{"formula": "Ag1 Mo1", "sg": "Cmmm, no. 65", "xc": "DFT (PBEsol)", "remark": "without LO-TO splitting", "top zone-centre optical mode [cm^-1]": 211}
{"formula": "cubic perovskite BaMoO3", "sg": "Pm-3m", "xc": "vdW-DF-C09", "remark": "doubtful: the k-mesh, or the interpolation on it, may be too coarse", "density of states within about 0.2 eV of the Fermi energy [states/eV per atom]": 0.375}
{"formula": "Co1 Mn1 Nb1 Sc1", "sg": "P4mm, no. 99", "xc": "DFT (PBEsol)", "heat of formation [eV per atom]": -0.2}
{"formula": "WTi3O8", "sg": "Cmmm", "xc": "r2SCAN meta-GGA", "remark": "doubtful", "density of states within about 0.4 eV of the Fermi energy [states/eV per atom]": 0.382, "spin polarization ratio near the Fermi energy [%]": 62.64}